DFT results

Within r²SCAN, Au₃Pd₁₂Co (P4/mmm) is found to have a nearest neighbours (Co–Pd) of 2.70 Å, a nearest neighbours (Pd–Pd) of 2.70 Å and a nearest neighbours (Pd–Au) of 2.78 Å.
C₂H₇O₈PSr (P2₁/c) was studied in r2SCAN+rVV10, where its field gradient Vzz (Sr) equals -3.33 ×10²¹ V/m², its field gradient's asymmetry (Sr) equals 0.26, its quadrupole coupling size (Sr) equals 24.6 MHz, its highest NQR line (Sr) equals 4.07 MHz, its field gradient Vzz (P) equals 3.66 ×10²¹ V/m² and its field gradient's asymmetry (P) equals 0.71.
BaPdSn6 (P4/mmm) was studied in r²SCAN, where its states at Fermi level with spin-orbit coupling equals 0.54 per eV per atom.
Within r²SCAN, ScNi2Cu3 (P6/mmm) is found to have a states at the Fermi level per eV per atom of its element (Sc 3d) of 0.66, a states at the Fermi level per eV per atom of its element (Ni 3d) of 0.37 and a states at the Fermi level per eV per atom of its element (Cu 3d) of 0.12.
Within r2SCAN+U, MgMnV2O6 (Cm) is found to have a field gradient Vzz (Mg) of 1.95 ×10²¹ V/m², a field gradient's asymmetry (Mg) of 0.09, a quadrupole coupling size (Mg) of 9.38 MHz, a highest NQR line (Mg) of 2.81 MHz, a field gradient Vzz (Mn) of 6.03 ×10²¹ V/m² and a field gradient's asymmetry (Mn) of 0.32.
Ni₂NbTe₂Se (P2₁/m) was studied in r2SCAN+rVV10, where its shear modulus equals 20.7 GPa, its Young's modulus equals 52.6 GPa, its Poisson ratio equals 0.27, its density equals 7.01 g/cm³, its hydrostatic bulk modulus equals 31.9 GPa and its universal anisotropy index equals 2.6.
Within r²SCAN, Ti2Al (Cmcm) is found to have a nearest neighbours (Ti–Al) of 2.77 Å and a nearest neighbours (Ti–Ti) of 2.82 Å.
Within r²SCAN, Na₃B₆O₁₀Cl (P2₁2₁2₁) is found to have a hole mass (along c) of 38 m_e and a hole mass (along a) of 42 m_e.
VMgRbI₆ (C2) was studied in r2SCAN+U+rVV10 shifted to the HSE06 gap, where its refractive index at 589 nm (at 6° from a) equals 2.05, its refractive index at 589 nm (nearly perpendicular to the ab plane) equals 2.13 and its refractive index at 589 nm (along b) equals 2.38.
Ag3PtBr2Cl6 (C2/m) was studied in r2SCAN+rVV10, where its volume equals 23.5 Å³/atom.
BiMgCa₂Sb (Cmc2₁) was studied in HSE06, where its calculated band gap equals 0.71 eV.
MgIn3Sn3 (R-3) was studied in r²SCAN, where its electrons per atom (filled shells, In 5s) equals 1.4, its band centre from the Fermi level (filled shells, In 5s) equals -4.64 eV, its electrons per atom (filled shells, In 5p) equals 1.9, its band centre from the Fermi level (filled shells, In 5p) equals -3.80 eV, its electrons per atom (filled shells, Sn 5s) equals 1.7 and its band centre from the Fermi level (filled shells, Sn 5s) equals -6.55 eV.
Sc₂YS₃ (P3̄m1) was studied in r²SCAN (remark: metallic, and in good metals electrons carry most of the heat), where its electronic thermal conductivity by Wiedemann Franz at 300 K (PBEsol) equals 29 W/(m K), its bulk over shear modulus equals 1.87, its longitudinal sound speed equals 6.62 km/s, its transverse sound speed equals 3.70 km/s, its mean sound speed equals 4.11 km/s, its Debye temperature equals 461 K and its minimum lattice thermal conductivity equals 1.1 W/(m K).
Within r²SCAN, AuCuSr₂ (P2₁/m) (remark: metallic, and in good metals electrons carry most of the heat) is found to have a bulk over shear modulus of 1.99, a longitudinal sound speed of 3.10 km/s, a transverse sound speed of 1.70 km/s, a mean sound speed of 1.89 km/s, a Debye temperature of 184 K and a minimum lattice thermal conductivity of 0.38 W/(m K).
Within r²SCAN, V₇B₄C₄ (Immm) is found to have a nearest neighbours (B–B) of 1.73 Å, a nearest neighbours (V–C) of 1.93 Å and a nearest neighbours (V–B) of 2.18 Å.
Within r²SCAN, Pd₃CaSi₂ (Imma) (remark: metallic, and in good metals electrons carry most of the heat) is found to have a bulk over shear modulus of 2.31, a longitudinal sound speed of 5.46 km/s, a transverse sound speed of 2.86 km/s, a mean sound speed of 3.20 km/s, a Debye temperature of 373 K and a minimum lattice thermal conductivity of 0.95 W/(m K).
BeCsI₃ (C2/m) was studied in r2SCAN+rVV10, where its electrons per atom (filled shells, Cs 5p) equals 6.0, its band centre from the valence band top (filled shells, Cs 5p) equals -7.33 eV, its electrons per atom (filled shells, I 5p) equals 5.3 and its band centre from the valence band top (filled shells, I 5p) equals -1.31 eV.
titanium monosulphide (TiS) (P6₃/mmc) was studied in HSE06, where its calculated band gap equals 0.00 eV.
Cr₂Cs₃I₉ (R3̄c) was studied in r2SCAN+U+rVV10, where its distance to the next valence band of its spin equals 0.08 eV.
Within HSE06, C₂₈H₂₄N₈O₁₀Zn (P1̄) is found to have a calculated band gap of 2.94 eV.
Ir₅RhTi₂ (Amm2) was studied in r²SCAN, where its electrons per atom (filled shells, Ti 3d) equals 2.8, its band centre from the Fermi level (filled shells, Ti 3d) equals -2.51 eV, its electrons per atom (filled shells, Rh 4d) equals 8.2, its band centre from the Fermi level (filled shells, Rh 4d) equals -3.02 eV, its electrons per atom (filled shells, Ir 5d) equals 7.9 and its band centre from the Fermi level (filled shells, Ir 5d) equals -3.35 eV.
RuCo₄Hf (F4̄3m) was studied in r²SCAN, where its net magnetic moment equals 1.27 μB/atom.
RhWTaTi (F4̄3m) was studied in r²SCAN, where its permittivity at 633 nm (ε1) equals 19 and its permittivity at 633 nm (ε2) equals 39.
Tl3Ce3InS8 (R-3m) was studied in r2SCAN+rVV10, where its field gradient Vzz (Tl) equals -8.29 ×10²¹ V/m², its field gradient's asymmetry (Tl) equals 0.17, its field gradient Vzz (In) equals 0.14 ×10²¹ V/m², its field gradient's asymmetry (In) equals 0.00, its quadrupole coupling size (In) equals 2.68 MHz and its highest NQR line (In) equals 0.447 MHz.